DFT results

N_O at the 180° domain wall on (110) in polar orthorhombic HfO2 (space group Pca2_1), with the tetragonal pattern reversed and the polar layers in register, charge -1, defect at (0.25, 0.75, 0.25) of the non-polar parent's cell, 3-fold O site, one defect per 73 Å² of wall
functional: PBEsol on r2SCAN+rVV10 geometries
remark: not checked against measurements; uncorrected for its images' field, which can attract the wall
defect–domain-wall binding energy (positive = attractive): -0.002 eV
unsigned energy difference of the defect between the two domains: 0.001 eV

gas-phase reaction Rh(thd)(CO)2 + H2 → RhH(CO)2 + Hthd, thd: 2,2,6,6-tetramethyl-3,5-heptanedionato
functional: ωB97M(2)//PBE0-D3(BJ)
remark: not checked against measurements
298 K reaction enthalpy: 165.5 kJ/mol

single gas-phase pair of neutral Mg and Zr atoms, state: lowest found, energy reference: free atoms
functional: scalar-relativistic CCSD(T)
remark: not checked against measurements
potential energy of interaction with the atoms 0.6 Å apart: 550.6 eV
potential energy of interaction with the atoms 0.7 Å apart: 325.8 eV
potential energy of interaction with the atoms 0.8 Å apart: 207.7 eV
potential energy of interaction with the atoms 0.9 Å apart: 140.5 eV
potential energy of interaction with the atoms 1 Å apart: 98.16 eV
potential energy of interaction with the atoms 1.1 Å apart: 67.67 eV

neutral Si–N bond hydrolysis in Si(OH)3–N(CH3)2 (SiCN cluster model) in water, 3 additional explicit water molecules, pure water, associative mechanism
functional: LC-ωPBE-D3(BJ)/SMD//B3LYP-D4
remark: this method missed its lab check; the change with temperature is unreliable; ωB97M-V's Si-N barriers are far below those from measured etch rates
log10 of the per-bond transition state theory rate in s⁻¹ at 80 °C in pure H2O: 3.9
log10 of the per-bond transition state theory rate in s⁻¹ at 160 °C in pure H2O: 3.8

adsorbed SiH3OC(CH3)(CHC(CH3)(O)) on CoSi2(111) with Si termination
functional: r2SCAN+rVV10//rev-vdW-DF2
remark: the same calculation in rev-vdW-DF2 missed its lab check; a lower, chelated state may have been missed
surface binding energy of the adsorbate, Eb (negative if bound): -1.41 eV
ΔE_form (ref. CH4(g), H2O(g), SiH4(g), H2(g)): 4.42 eV

diamond cubic Si, manganese in an interstitial position, charge +1, spin 2, about C3v symmetry, nucleus: Mn with 10 Si at 2.40 to 2.78 Å, part of the defect and with the most spin
functional: r2SCAN on HSE06 geometries
remark: transition-metal guests' couplings missed their lab check; the orbital term is left out, and may be large
⁵⁵Mn isotropic hyperfine coupling constant: -60.2 MHz
dipolar part T of the ⁵⁵Mn hyperfine interaction (A∥ = a_iso + 2T): -13.0 MHz

gaseous Ru(allyl), name: (allyl)ruthenium
functional: ωB97X-D3(BJ)
shortest Ru–C bond length (central atom to ligand): 2.021 Å
maximum centre-to-ligand Ru–C distance: 2.069 Å

rhombohedral TiBaO3, titanium-site strontium
functional: r2SCAN with HSE06 band edges
remark: a further charge may be stable
maximum stable charge state: 0.00 e
lowest stable charge state: -2 e

single gas-phase pair of neutral Ca and La atoms, pair potential normalized to the Coulomb repulsion of the bare nuclei, lowest electronic state obtained
functional: scalar-relativistic r2SCAN
remark: not checked against measurements
screening function Φ(R = 0.25 Å): 0.173
screening function Φ(R = 0.3 Å): 0.133
screening function Φ(R = 0.35 Å): 0.105
screening function Φ(R = 0.4 Å): 0.0845
screening function Φ(R = 0.45 Å): 0.0693
screening function Φ(R = 0.5 Å): 0.0570

the aqueous cleavage of the W-O bond of WO2(OH)-OWO2OH (a cluster model of WO3) by H2PO4⁻, 3 further explicit waters, etchant at 1 mol/L, a path on which the metal first binds the new group
functional: ωB97M-V/C-PCM//B3LYP-D4
remark: this method missed its lab check; includes the metal's uptake of water; the metal may hold too few waters; forms with a further bridge, which can be much lower, were left out
free energy of the pre-reaction complex with respect to the isolated reactants at 25 °C: -60.0 kJ/mol
free energy at 25 °C of the intermediate with the bond unbroken and a new non-aqua ligand on the metal centre, relative to the isolated reactants: -118.4 kJ/mol
free energy of the second transition state (W–O bond breaking) relative to the isolated reactants at 25 °C: -65.8 kJ/mol
ΔG of the product complex vs. separated reactants (25 °C): -60.7 kJ/mol

conversion of adsorbed Ti(N(CH3)2)2Cl2 and AlH2 species into adsorbed Ti(N(CH3)2)2Cl and AlH2Cl species on γ-TiAl(110) with Al termination
functional: r2SCAN+rVV10//rev-vdW-DF2
remark: this method puts whole depositions too far uphill; a bond is so stretched that an adsorbate may be little more than its pieces; the slab's lower magnetic state isn't used
reaction energy with each species adsorbed separately: -0.25 eV

gas-phase reaction ScCl3(py) → ScCl3 + pyridine, py: pyridine
functional: r2SCAN-D4//PBE0-D3(BJ)
remark: not checked against measurements
bond dissociation energy at 298 K (as an enthalpy): 164.3 kJ/mol

(01-12) face of α-AlF3 after addition of one AlF3 formula unit, reaction Al(Me2amd)* + F* + H(Me2amd)(g) → Al(Me2amd)2* + HF(g) (Me2amd = N,N'-dimethylacetamidinate) at the added Al atom (originally bonded to 5 F), surface unit cell of 1.92 nm²
functional: RPBE//r2SCAN+rVV10
remark: not checked against measurements; a state may be metastable
ligand uptake energy (negative = exothermic): 0.65 eV

amorphous mixed oxide of indium, gallium and zinc in the atomic proportions 3:1:2, In atom (bonded to 5 O at 2.05 to 2.34 Å), quenched, defect-free, sample ID 7
functional: r²SCAN
remark: such values missed their lab check, which had only other elements; a learned potential made the glass; the sign means little, as η is near 1
¹¹⁵In nuclear quadrupole coupling constant (C_Q): -158 MHz
ηQ: 0.97

the reaction CH3CHCH* → CH3CCH* + H* on Si-terminated NbSi2(10-12)
functional: optB88-vdW//rev-vdW-DF2
remark: the same calculation in rev-vdW-DF2 missed its lab check
activation energy from the adsorbed reactant: 0.78 eV

gaseous dicarbonyl(cyclopentadienyl)(ethyl)ruthenium (RuCpEt(CO)2), C atom (bonded to 2 H, C and Ru), single molecule in vacuum
functional: RPBE ΔSCF on r2SCAN+rVV10 geometries
remark: its lab check passed, but lacked some of these elements
C 1s binding energy (referenced to the vacuum level, calibrated to one measured line): 289.40 eV
C 1s CLS relative to C coordinated to 4 H in an isolated CH4 molecule: -1.44 eV

the reaction CHNH* → HCN* + H* on Mo(110)
functional: harmonic transition-state theory on r2SCAN+rVV10//rev-vdW-DF2
remark: the same calculation in rev-vdW-DF2 missed its lab check on barriers
log10(k1/s⁻¹), forward step, T = 200 °C: 3.0
log10(k1/s⁻¹), forward step, T = 300 °C: 4.9
log10(k1/s⁻¹), forward step, T = 400 °C: 6.1
log10 of the reverse rate constant in s⁻¹ at 300 °C, per site at unit coverages: -2.6

otherwise clean silicon (001)-(2×1) surface, reaction Cl* + H* → HCl(g) (recombinative desorption) at neighbouring atoms of two dimers in one row (Si-Cl and Sn-H), surface cell area 2.36 nm²
functional: RPBE//r2SCAN+rVV10
remark: r2SCAN+rVV10 missed its lab check on barriers; a state with two lone dangling bonds may have a lower, spin-polarized form; the saddle may be that of another motion
reaction barrier: 1.42 eV
ΔE‡_rev (adsorbed products): -0.03 eV
energetic span of the reaction path, desorption included (largest rise from any state to a later one): 1.44 eV

amorphous SiO2 surface with an OH density of 4.1 nm⁻², reaction O-H* + Hf(NMe2)4 → O-Hf(NMe2)3* + HNMe2 (Hf(NMe2)4 = tetrakis(dimethylamido)hafnium) at a full inhibitor layer of methanesulfonic acid (bound by MeSO3H + OH* → CH3SO3* + H2O; 3.4 per nm²), less one molecule per cell,, supercell area 1.45 nm², p_gas = 10 Pa
functional: transition-state theory on rev-vdW-DF2//r2SCAN+rVV10
remark: not checked against measurements; an unconfirmed saddle; one patch of a glass that a learned potential made; the slab has a lower form; with estimated vibrations
Arrhenius activation energy of the reaction from the adsorbed state at 250 °C: 0.10 eV
log10(k/s⁻¹) from the adsorbed state at 250 °C: 12.1
log10 kr (reverse reaction, kr in s⁻¹) at 250 °C: 11.1
log10 of the reactive sticking coefficient at 250 °C: -5.6

NH* dissociation to H* and N* on the W(110) surface
functional: harmonic transition-state theory on r2SCAN+rVV10//rev-vdW-DF2
remark: the same calculation in rev-vdW-DF2 missed its lab check on barriers
log10(k1/s⁻¹), forward step, T = 200 °C: 1.3
log10(k1/s⁻¹), forward step, T = 300 °C: 3.4
log10(k1/s⁻¹), forward step, T = 400 °C: 4.9
log10 of the reverse rate constant in s⁻¹ at 300 °C, per site at unit coverages: -0.6

single gas-phase pair of neutral H and Se atoms, lowest state found, impact parameter b = 0, vs. Ecm
functional: scalar-relativistic r2SCAN
remark: not checked against measurements
minimum approach distance at an energy of 1000 eV: 0.1685 Å
minimum approach distance at an energy of 3000 eV: 0.0873 Å

gas-phase dissociative ionization e⁻ + Hdmap → CH2NMe2 + CH3CHOH⁺ + 2 e⁻, parent molecule: 1-dimethylamino-2-propanol
functional: PBE0-D3(BJ)//ωB97X-D3(BJ)
thermochemical threshold Eth(0 K): 9.93 eV

unsupported (001) nanosheet comprising 6 cationic layers of antipolar Pbca-ZrO2, indexed with a = 10.1 Å, b = 5.3 Å, c = 5.1 Å, coverage of 2 H2O per 53 Å² on each surface
functional: LDA on r2SCAN+rVV10 geometries
remark: the same calculation in r2SCAN+rVV10 missed its lab check
surface formation energy (mean of both faces, relative to the crystal and free H2O at 0 K): 0.5 J m-2
reaction energy per H2O taken up by the bare film (negative if exothermic): -2.416 eV

wurtzite AlN, aluminum-site zinc
functional: r²SCAN
unpaired-spin count for q = 0: 1
unpaired-spin count for q = -1: 0.0

gaseous N,N-dimethylpropylamine (NMe2Pr), C atom (bonded to 3 H and N; one of 2 alike), single molecule in vacuum
functional: PBEsol ΔSCF on r2SCAN+rVV10 geometries
C 1s binding energy (referenced to the vacuum level, calibrated to one measured line): 291.14 eV
C 1s CLS relative to C coordinated to 4 H in an isolated CH4 molecule: 0.30 eV

zinc-blende GaAs [F-43m, no. 216], gallium-site platinum, N↑ − N↓ equivalent to 1 μB at q = 0 and 0 μB at q = -1
functional: HISS
remark: the spin is unsure; a lower electronic state was found; such values missed their lab check
reorganization energy in charge state 0, from the optimized geometry of charge state -1: 0.21 eV
S (q = 0, from the q = -1 geometry): 19
effective vibrational quantum ħΩ at charge 0 along the generalized coordinate Q between charge states 0 and -1: 11 meV
reorganization energy in charge state -1, from the optimized geometry of charge state 0: 0.17 eV
S (q = -1, from the q = 0 geometry): 16
effective vibrational quantum ħΩ at charge -1 along the generalized coordinate Q between charge states 0 and -1: 10 meV

gas-phase reaction Mo2O4F4 → 2 MoO2F2
functional: CCSD(T)//PBE0-D3(BJ)
remark: not checked against measurements
ΔH_298 of dissociation: 25.6 kJ/mol

amorphous indium gallium oxide with an atomic In:Ga ratio of 2:1, O atom (neighbours Ga at 1.79 Å (which has 4 O), Ga at 1.80 Å (4 O); 2.17 Å from the defect) at an O vacancy holding one H (charge +1; as H on metal; the missing O was bonded to 2 In and 1 Ga; nearest metals In at 1.9 Å, In at 2.1 Å, Ga at 2.6 Å, Ga at 3.1 Å and Ga at 3.3 Å)
functional: HSE06 on r2SCAN geometries
remark: such values missed their lab check; a learned potential made the glass; the sign means little, as η is near 1
¹⁷O NMR quadrupolar coupling parameter C_Q: -4.90 MHz
ηQ: 0.97

fluorinated wurtzite ZnO(10-10), with 11.9 F per nm², ligand transfer F* + SnCl4 → Cl* + SnFCl3, which hands Cl to a top Zn atom (originally bonded to 4 F and 1 O), 1.34 nm² cell
functional: rev-vdW-DF2//r2SCAN+rVV10
remark: not checked against measurements; the surface is metastable, as it has a lower form
pre-reaction adsorption energy, negative for a bound state: -0.68 eV
reaction energy ΔE = E(separated products) − E(separated reactants): -0.22 eV
energy of the adsorbed product state with respect to the separated reactants: -0.89 eV
desorption energy of the gaseous reaction product: 0.68 eV

vapor-phase conversion of MoF6 and SiH2Cl2 into MoHF5 and SiHCl2F by exchange of ligands
functional: transition-state theory with Eckart tunneling on ωB97M-V//ωB97X-D3(BJ)
remark: not checked against measurements
high-pressure-limit log₁₀(reaction efficiency per collision) at 100 °C: -17.4
high-pressure-limit log₁₀(reaction efficiency per collision) at 200 °C: -14.9
high-pressure-limit log₁₀(reaction efficiency per collision) at 300 °C: -13.3
high-pressure-limit log₁₀(reaction efficiency per collision) at 400 °C: -12.1

gas-phase reaction GeBr4 + NH3 → GeBr3(NH2) + HBr
functional: CCSD(T)//PBE0-D3(BJ)
remark: not checked against measurements
298 K reaction enthalpy: 45.9 kJ/mol

YTe3 [Cmcm], r2SCAN structure, axes a < c < b
functional: LAK + Boltzmann transport with a constant mean free path
remark: the same calculation in r2SCAN missed its lab check; without dispersion, so weakly bound layers or chains may lie too far apart; so anisotropic that a polycrystal's value can lie far from the mean; numerically unsure, as it hardly conducts in one direction
Hall carrier density at 295 K from the absolute value of the average Hall coefficient: 1.77 ×10²² cm⁻³